Simulation summary

NbNi9Zn2 (P4/mmm) by rSCAN (remark: doubtful) => density of states N(E) averaged over approximately E$_{F}$ ± 0.4 eV 0.654 states/eV per atom, near-E$_{F}$ spin polarization -49.18 %
TiTaNiAl$_{9}$ (Fmm2), with the lattice vectors of TiTaNbAl$_{9}$ by GGA-PBE => density of states N(E) averaged over approximately E$_{F}$ ± 0.4 eV 0.507 states/eV per atom
B$_{6}$N$_{3}$AsP$_{2}$ (Cm) by DFT-LDA => density of states N(E) averaged over approximately E$_{F}$ ± 0.4 eV 0.034 states/eV per atom
Sn3Si4C3Ge4 (R3m), at 6 GPa by r²SCAN+rVV10 => density of states N(E) averaged over approximately E$_{F}$ ± 0.4 eV 0.276 states/eV per atom
rock-salt mercury(II) telluride by r2SCAN meta-GGA => density of states N(E) averaged over approximately E$_{F}$ ± 0.4 eV 0.471 states/eV per atom
TiMo$_{3}$Se$_{3}$Te$_{5}$ (P3m1), (0001) in-plane biaxial strain of -3% by rev-vdW-DF2 => density of states N(E) averaged over approximately E$_{F}$ ± 0.4 eV 0.371 states/eV per atom, average in-plane stress (σ$_{xx}$ + σ$_{yy}$)/2 (tensile > 0) -4.611 GPa
MnIr2NiAl4 (Cmmm) by PW91 => density of states N(E) averaged over approximately E$_{F}$ ± 0.4 eV 0.449 states/eV per atom, near-E$_{F}$ spin polarization -33.11 %, maximum local spin moment 1.108 μ_B
RuCuAl$_{4}$ (P2$_{1}$/m), uniaxial strain ε = -3% along [001] by GGA-PBEsol => density of states N(E) averaged over approximately E$_{F}$ ± 0.4 eV 0.405 states/eV per atom, total energy per atom referenced to zero strain 5.632 meV atom⁻¹
MnFeNi$_{2}$ (Cmmm), (100) in-plane biaxial strain of +2.4% by GGA-PBEsol => density of states N(E) averaged over approximately E$_{F}$ ± 0.4 eV 1.050 states/eV per atom, maximum local spin moment 2.915 μ_B, total energy per atom referenced to zero strain 15.64 meV atom⁻¹, average in-plane stress (σ$_{xx}$ + σ$_{yy}$)/2 (tensile > 0) 9.290 GPa
W3ReS6Se2 (P3m1) by PBE+D3(BJ) => density of states N(E) averaged over approximately E$_{F}$ ± 0.4 eV 0.222 states/eV per atom
W$_{2}$Ti$_{2}$S$_{3}$Se$_{5}$ (P3m1) by PBE+D3(BJ) => density of states N(E) averaged over approximately E$_{F}$ ± 0.4 eV 0.272 states/eV per atom
WMo$_{2}$VS$_{8}$ (Imm2), shear strain of +0.75% between the [001] and [010] directions by r2SCAN meta-GGA => density of states N(E) averaged over approximately E$_{F}$ ± 0.4 eV 0.216 states/eV per atom
Li$_{2}$NbSe$_{2}$ (P-4m2), P-4m2 ordering, 67% unlike pairs by AM05 => density of states N(E) averaged over approximately E$_{F}$ ± 0.4 eV 0.890 states/eV per atom
Co$_{3}$Pt$_{2}$Si$_{10}$ (I4/mmm) by LDA (VWN) => density of states N(E) averaged over approximately E$_{F}$ ± 0.4 eV 0.234 states/eV per atom
VSi$_{5}$C$_{6}$ (P-4m2), uniaxial strain ε = +0.75% along [001] by GGA-PBEsol => density of states N(E) averaged over approximately E$_{F}$ ± 0.4 eV 0.206 states/eV per atom, total energy per atom referenced to zero strain 0.444 meV atom⁻¹, σ (uniaxial, tension positive) 2.098 GPa
MoVSn2Se8 (Pm), +0.8% biaxial strain in the (001) plane by rev-vdW-DF2 => density of states N(E) averaged over approximately E$_{F}$ ± 0.4 eV 0.417 states/eV per atom, total energy per atom referenced to zero strain 0.603 meV atom⁻¹, average in-plane stress (σ$_{xx}$ + σ$_{yy}$)/2 (tensile > 0) 0.487 GPa
TiWAl$_{2}$Co$_{2}$ (Pm) by AM05 => density of states N(E) averaged over approximately E$_{F}$ ± 0.4 eV 1.062 states/eV per atom
Pb$_{3}$HfNb$_{2}$O$_{9}$ (Cmmm), (001) in-plane biaxial strain of -2% by WC => density of states N(E) averaged over approximately E$_{F}$ ± 0.4 eV 0.300 states/eV per atom, total energy per atom referenced to zero strain 14.20 meV atom⁻¹, average in-plane stress (σ$_{xx}$ + σ$_{yy}$)/2 (tensile > 0) -8.889 GPa
ReMo$_{3}$Se$_{8}$ (Imm2) by rev-vdW-DF2 => density of states N(E) averaged over approximately E$_{F}$ ± 0.4 eV 0.239 states/eV per atom
W$_{3}$MoGeSi$_{7}$ (Pm), (010) in-plane biaxial strain of -1% by GGA-PBEsol => density of states N(E) averaged over approximately E$_{F}$ ± 0.4 eV 0.133 states/eV per atom, total energy per atom referenced to zero strain 5.023 meV atom⁻¹, average in-plane stress (σ$_{xx}$ + σ$_{yy}$)/2 (tensile > 0) -6.044 GPa
InCuO (C2/c) by r2SCAN meta-GGA => density of states N(E) averaged over approximately E$_{F}$ ± 0.4 eV 0.173 states/eV per atom
Ga2SbB3N6 (P3m1) by WC => density of states N(E) averaged over approximately E$_{F}$ ± 0.4 eV 0.139 states/eV per atom
Sn$_{4}$S$_{6}$SeTe (P3m1) by PBE+D3(BJ) => density of states N(E) averaged over approximately E$_{F}$ ± 0.4 eV 0.371 states/eV per atom
SrAl$_{3}$Ga (Cccm) by GGA-PBE => density of states N(E) averaged over approximately E$_{F}$ ± 0.4 eV 0.270 states/eV per atom, ΔE relative to the I-4m2 configuration -2.541 meV atom⁻¹